DFT results

Compound & Symmetry & Case & Functional & Remark & Harmonic mean of the directional hole effective masses [m_0] \\
\hline
orthorhombic K1 Na1 Nb1 O6 Ta1 & No. 47 & - & r²SCAN & doubtful & 1.516 \\
trigonal Ga2 Se1 Te1 & No. 156 & - & optB88-vdW & doubtful: the gap is so narrow that the bands may be inverted & 0.164 \\
ZrSn2S6 & C2/m & - & r²SCAN+D3(BJ) & - & 1.173 \\
ilmenite-type magnesium metastannate & - & - & r²SCAN & - & 1.812 \\
monoclinic Ge4 N8 Si1 Sn1 & No. 6 & - & optB88-vdW & doubtful & 8.486 \\
monoclinic Au1 Cu1 F2 O4 & No. 5 & - & PBE+D3 & - & 2.253 \\
monoclinic As1 Be2 Ca1 P1 & No. 12 & - & r²SCAN & - & 0.252 \\
orthorhombic diantimony tritelluride & No. 62 & 2D sheet, 1 layer & PBE+D3(BJ) & doubtful & 0.485 \\
monoclinic S1 Se1 Sn1 & No. 8 & 2D sheet, 2 layers & vdW-DF & - & 0.432 \\
InAlO3 & R3c & - & LDA & - & 2.681 \\
orthorhombic germanium(II) sulfide & No. 62 & 2D sheet, 1 layer & rev-vdW-DF2 & - & 0.328 \\
monoclinic Cu1 Ga1 O8 W2 & No. 15 & - & LDA & - & 2.177 \\